Simulation summary

## 2H-NbSe2 (space group P63/mmc), Al substituting for Nb, 1 in 8
optB88-vdW results
remark: doubtful: it includes the strain energy of another functional's geometry
substitution energy: 1.99 eV

## YCu3Ga2 (space group Cmmm), Zn substituting for Cu (8-fold site), 1 in 18
hybrid DFT (HSE06) results
substitution energy: -0.14 eV

## Cd2OS (space group Pnma), Hg substituting for Cd (4-fold site), 1 in every 16 substituted
DFT-LDA results
remark: doubtful: it includes the strain energy of another functional's geometry
substitution energy: 1.08 eV

## GaIn4P3Sb2 (space group F222), Bi substituting for Sb, 1 in every 6 substituted
r2SCAN+SOC results
remark: doubtful: it includes the strain energy of another functional's geometry
substitution energy: 0.56 eV

## C2GaSeTi4 (space group P-6m2), vanadium substituting for Ti (site 2 of 2), 1 in every 16 substituted
mBEEF results
remark: doubtful: it includes the strain energy of another functional's geometry
substitution energy: 0.69 eV

## Sr-Zn-In-Al compound Sr2Zn3InAl4 (space group C222), Ga substituting for Zn (4-fold site), 1 in every 9 substituted
DFT (r2SCAN) results
remark: doubtful
substitution energy: -0.16 eV

## Fe2Al3Si (iron aluminum silicide) (space group Fd-3m), Cu substituting for Al, 1 in every 12 substituted
PET-OMat-S (machine-learned potential) results
substitution energy: 0.58 eV

## Zn6S3Se2Te (space group Cm), Cl substituting for S (site 2 of 3), 1 in 9
DFT (r2SCAN) results
substitution energy: 1.72 eV

## D03 Fe3Ga, Ti substituting for Ga, 1 in every 8 substituted
PET-OMat-S (machine-learned potential) results
substitution energy: -0.30 eV

## Ag3PS4 (space group Pmn21), Ir substituting for P, 1 in 4
DFT-LDA results
remark: doubtful: it includes the strain energy of another functional's geometry
substitution energy: 2.03 eV

## Mg3Cd2ZnTe6 (magnesium cadmium zinc telluride) (space group P-4m2), Bi substituting for Te (site 2 of 3), 1 in every 24 substituted
DFT-LDA results
remark: doubtful: it includes the strain energy of another functional's geometry
substitution energy: 2.14 eV

## ScCd3InO6 (scandium cadmium indium oxide) (space group R3m), Zn substituting for In, 1 in every 4 substituted
DFT (PBEsol) results
substitution energy: 2.71 eV

## Sb2SnTe4 (space group R-3m), vanadium substituting for Sb, 1 in every 8 substituted
DFT (PBEsol) results
remark: doubtful: it includes the strain energy of another functional's geometry
substitution energy: 0.11 eV

## GeSi (space group C2), As substituting for Ge (site 2 of 3), 1 in every 15 substituted
hybrid DFT (HSE06) results
remark: doubtful: it includes the strain energy of another functional's geometry
substitution energy: 0.71 eV

## α-Bi, substitutional Rh atom, 1 in every 32 substituted
DFT (PBEsol) results
substitution energy: 0.62 eV

## Ni2O4Si spinel, C substituting for Si, 1 in every 4 substituted
DFT (r2SCAN) results
substitution energy: 7.04 eV